First-principles data

Calculations on Heusler YAu2In in Fm-3m with GGA-PBEsol yield a density of states within about 0.2 eV of the Fermi energy of 0.409 states/eV per atom and a Fermi velocity averaged over the Fermi surface of 8.591 10⁵ m/s.

Calculations on InGa3N2As2(0 1 0) in Cm, monoclinic (7.2 Å film) with HSE03 yield a calculated band gap E_g of 0.79 eV.

With PET-OMat-S (machine-learned potential), we obtain for a neutral scandium interstitial (Sc_i) in MgSc2HfO6 in R3, rhombohedral (40-atom cell, from the pure elements) a formation energy of 2.80 eV.

Calculations on the (11-20) surface of Sr2CN2F2 in P-3m1 (8.0 Å film) with GGA-PBEsol yield an ionisation energy of 4.17 eV.

With HISS, we obtain for a neutral Al vacancy in Ba2AlTe4 in P21/m (28-atom cell) (remark: doubtful) a density of states within about 0.4 eV of the Fermi energy of 0.487 states/eV per atom.

With r²SCAN, we obtain for neutral iridium on the magnesium site (Ir_Mg) in MgYIr4 in F-43m, cubic (24-atom cell) an avg. 1NN radial relaxation around the defect (+ outward, − inward) of -0.054 Å and a maximum displacement of a host atom from its unrelaxed position of 0.203 Å.

With HSE, we obtain for the (10-10) surface of CaPt2In in P63/mmc (3.9 Å film) (remark: doubtful: it includes the strain energy of another functional's geometry) a surface energy γ of 1.28 J/m2.

Calculations on the (101) surface of Y5RhAu4 in P4/mmm (10.3 Å film) with GGA-PBEsol yield a workfunction of 3.65 eV.